Computed values

compound & system & method & remark & result \\
\hline
an N dangling bond (backed by three Ga) near the interface of Si3N4 on GaN(1-100) & 1.0 Å into the GaN from interface 2, total charge 0, reaction: N• + H2 → N-H + H & HISS & one path at one site in one model; a doubtful saddle; no saddle lies above both ends; more than one step, with one saddle converged; not checked against measurements & E$_a$,rev 1.14 eV \\
Si(100) 2×1 with both atoms of every dimer bearing one H & etch step (*Si)2(*SiH)SiF + HF(g) + NH3(g) → (*Si)2SiF2 + *SiH2 + NH3(g) (HF breaking the Si-Si dimer bond, with NH3 as the proton's relay), 1.18 nm² surface cell & ωB97M-V//r2SCAN+rVV10 & r2SCAN+rVV10 missed its lab check on barriers; a higher saddle may lie on the way; the saddle covers only a later part of the step; the saddle covers only part of the step & reverse barrier from the adsorbed products 1.40 eV \\